{"compound": "RuCp2 adsorbed on Ir(111), with a quarter layer of O in fcc hollows (2×2)", "system": "molecularly adsorbed at 0.98 per nm²", "method": "r²SCAN+rVV10", "remark": "partly dissociated, with a bond stretched by over 18%", "shortest bond from adsorbate C to surface Ir [angstrom]": 2.10, "largest Δr(C–H) upon adsorption [angstrom]": 0.208, "largest change in C–C bond distance upon adsorption [angstrom]": 0.044, "largest Δr(Ru–C) upon adsorption [angstrom]": 0.038}